DFT results

We ran DFT (PBEsol) on a slab model of the (110) surface of RhW (thickness ≈ 8 Å, indexed as {100} in the underlying cubic cell) and found that its cell length a is 3.864 Å, its unit-cell edge length b is 3.886 Å, its average nearest-neighbor distance ⟨d_NN⟩ is 2.623 Å and its thickness d from the bottommost to the topmost atom is 5.652 Å.